Calculated properties

m-ZrO₂, La–vacancy complex (La_Zr–V_O), charge -2, spin 1/2, on the O site with 3 Zr at a mean 2.09 Å, about C1 symmetry, nucleus: Zr with 6 O at 2.16 to 2.46 Å, with the most spin by DD-PBE0 on HSE06 geometries (remark: hardly checked against measurements for such a metal; much of the isotropic part may be the PAW potential's error; the isotropic part is numerically unsure by about 3 MHz; the orbital term is left out, and may be large; the isotropic part lacks core polarization) => a_iso(⁹¹Zr) -24.6 MHz